With r²SCAN, we obtain for a Zn atom (bonded to 4 O; 3.36 Å from the defect) at an O vacancy holding one H (charge +1; as H on metal; the missing O was bonded to 1 Ga and 2 Zn; nearest metals Ga at 1.7 Å, Zn at 2.0 Å, Zn at 2.1 Å, Ga at 3.0 Å and Zn at 3.4 Å) in a-Ga-Zn-O (cation ratio Ga:Zn = 1:2) (remark: not checked against measurements; a learned potential made the glass; without the cell's charged background, about 0.2 eV higher per unit of positive charge; with the core hole its sign may differ) an initial-state Zn 1s binding-energy shift (relative to its element's mean in the defect-free film) of 0.10 eV and an initial-state Zn 1s binding-energy shift (relative to the same atom without the defect) of 0.02 eV.

With optB86b-vdW, we obtain for AbC AcB-stacked antiparallel bilayer MgBr$_2$ (bottom-up stacking notation, uppercase anions) (remark: not checked against measurements) a calculated band gap of 4.61 eV.

With r²SCAN, we obtain for a Zn atom (neighbours O at 1.97, 2.00 and 2.00 Å; H at 1.57 Å; nearest metal Ga at 2.70 Å; 1.57 Å from the defect) at an O vacancy holding one H (charge -1; as H on metal; the missing O was bonded to 1 Ga and 3 Zn; nearest metals Zn at 1.7 Å, Ga at 1.7 Å, Zn at 1.8 Å, Zn at 2.1 Å and Zn at 3.7 Å) in amorphous Ga-Zn oxide (Ga:Zn = 1:1) (remark: not checked against measurements; a learned potential made the glass; it may ionize in a larger cell; metals trap two of the electrons; without the cell's charged background, about 0.2 eV higher per unit of positive charge; with the core hole its sign may differ) an initial-state Zn 1s binding-energy shift (relative to its element's mean in the defect-free film) of 0.44 eV and an initial-state Zn 1s binding-energy shift (relative to the same atom without the defect) of 0.14 eV.

Calculations on the reaction Ru(cymene)(tmm)* → Ru(cyclo[C(C(CH3)2)CHCHC(CH3)CHCH])(tmm)* + H* on Ru(0001) precovered with 10.1 H per nm² (1.59 nm² cell, cymene: p-cymene, tmm: trimethylenemethane) with r²SCAN+rVV10//rev-vdW-DF2 (remark: the same calculation in rev-vdW-DF2 missed its lab check on clean surfaces' barriers; the search may have missed a lower arrangement of the layer) yield an activation barrier from the adsorbed reactant of 0.16 eV and an energy of the transition state less that on the clean surface, both relative to the gas of 0.46 eV.